Calculated properties

the aqueous equilibrium [CdF3(H2O)2]⁻ ⇌ [CdF3(OH)]²⁻ + H2O + H⁺ | ωB97M-V/C-PCM//B3LYP-D4 with no outer waters and a literature proton hydration energy (remark: the same calculation in ωB97M-V/SMD missed its lab check) | acid ionization constant (pK_a) at 25 °C: 13.8
Ta in Im-3m, in shear on (112) along [11-1], other stresses relaxed | r2SCAN (remark: not checked against measurements; the functionals may not fail in the same way) | engineering shear strain γ at the ideal shear strength: 9.6 %